Computed values

- ordered GaTe0.25Se0.25S0.5 (Cm), two-dimensional (2D) nanosheet, 1 monolayer: r2SCAN+D3(BJ) formation energy -0.59 eV per atom
- Cr2TiS4 (C2/m), (001) surface, 5.3 Å film: AM05 net magnetic moment 0.46 μB per atom